DFT results

Crystal & Space group & Functional & E_form [eV atom⁻¹] \\
\hline
Ni₁₂MnHf₃ & P4/mmm & DFT (r2SCAN) & -0.4 \\
TaInO₄ & Cmmm & DFT (r2SCAN) & -2.6 \\
InMgSm & P6̄2m & DFT (r2SCAN) & -0.5 \\
Au₆BaSi & R3̄m & DFT (r2SCAN) & -0.4 \\
ReTl₂Br₂Cl₄ & I4/mmm & r2SCAN+rVV10 & -1.0 \\
Nb₁₄TaZr & Cmmm & DFT (r2SCAN) & 0.0 \\
Sn₂AgLa₃ & Pnma & DFT (r2SCAN) & -0.8 \\
Al₄Au₃Cu₇ & C2/m & DFT (r2SCAN) & -0.2 \\
Ta2AuAl & I4/mmm & DFT (r2SCAN) & -0.3 \\
Au₈Ag₂Sb & P4/mmm & DFT (r2SCAN) & 0.0 \\
Rb2GdYSe4 & P-3m1 & r2SCAN+rVV10 & -2.0 \\
Ni₁₇Pu₂ & P6₃/mmc & DFT (r2SCAN) & -0.1 \\
Na3GdI6 & C2 & r2SCAN+rVV10 & -1.5 \\
InZnIr₂ & P4/mmm & DFT (r2SCAN) & -0.2 \\
Co₂La₈C & C2/m & DFT (r2SCAN) & 0.0 \\
Zn₃Zr₃C & Fd3̄m & DFT (r2SCAN) & -0.6 \\